With RPBE, we obtain for a fluorine interstitial in Co in No. 194 (ferromagnetic, another low-energy site, F coordinated by 4 Co, 1.49 Å from the nearest ideal Co lattice site) a F vibrational energy ħω (lowest of three modes, frozen host lattice) of 52 meV, a second-lowest of the three local vibrational mode energies of F (host atoms fixed) of 52 meV and a highest F vibrational frequency ħω in the rigid-lattice approximation of 56 meV. With DFT-r2SCAN, we obtain for F at a vacancy trap on the Zr sublattice of zirconium carbide (ZrC) in No. 225 (F adjacent to 5 Zr and 2 C, with off-site displacement of host C) a F vibrational energy ħω (lowest of three modes, frozen host lattice) of 31 meV, a second-lowest of the three local vibrational mode energies of F (host atoms fixed) of 32 meV and a highest F vibrational frequency ħω in the rigid-lattice approximation of 38 meV. With DFT-r2SCAN, we obtain for migration of the fluorine interstitial in iridium silicide (IrSi) in No. 62 (F on the Si site with that atom kicked out in the ground state, at the highest saddle point for 3D diffusion, where F has 2 Si and 3 Ir neighbors) a ħω of F (softer of two modes perpendicular to the path, fixed host) of 23 meV and an energy ħω of the higher of the two F modes transverse to the diffusion path (frozen lattice) of 46 meV.